Simulation summary

In3GeO6 in Ia-3, (111) surface by r2SCAN (remark: perhaps lowered by a distortion) => surface formation energy 0.44 J/m2
Ca$_{6}$N$_{3}$IBr$_{2}$ in No. 164, (0001) slab by r2SCAN => surface formation energy 0.32 J/m2
Na$_{3}$BSe$_{3}$ in No. 14, (100) slab by r2SCAN => surface formation energy 0.21 J/m2
Na$_{2}$SbBr$_{5}$ in No. 5, (110) slab by r²SCAN+rVV10 => surface formation energy 0.18 J/m2
NiCuAl3Ge in R3m, (01-15) surface, no spin by r2SCAN => surface formation energy 1.41 J/m2
Zn$_{3}$Ga$_{4}$N$_{6}$ in No. 58, (010) slab by r2SCAN => surface formation energy 1.40 J/m2
YZr$_{5}$N$_{4}$ in No. 12, (11$\bar{2}$) slab by r2SCAN => surface formation energy 1.54 J/m2
Ba$_{4}$Sr$_{3}$LaPt$_{2}$ in No. 5, (13$\bar{1}$) slab by r2SCAN => surface formation energy 0.46 J/m2
Li$_{5}$CuBi$_{2}$ in No. 115, (100) slab by r2SCAN => surface formation energy 0.48 J/m2
weberite-type La$_{3}$TaO$_{7}$, (101) slab by r2SCAN => surface formation energy 0.88 J/m2
Ni$_{2}$Te$_{3}$O$_{8}$ in No. 15, (100) slab by r2SCAN => surface formation energy 0.52 J/m2
Zr$_{3}$NiAl$_{2}$N in No. 227, (211) slab, spin polarization neglected by PBEsol => surface formation energy 2.21 J/m2
AgScGeSe3 in R3m, (01-15) surface by r2SCAN (remark: perhaps lowered by a distortion) => surface formation energy 0.32 J/m2
Fe$_{3}$Ni in No. 123, (311) slab by r2SCAN => surface formation energy 2.53 J/m2
LaY$_{5}$Te$_{4}$ in No. 166, (10$\bar{1}$4) slab by r²SCAN+rVV10 => surface formation energy 0.75 J/m2
Li$_{5}$SiSb$_{4}$ in No. 83, (110) slab by r2SCAN => surface formation energy 0.37 J/m2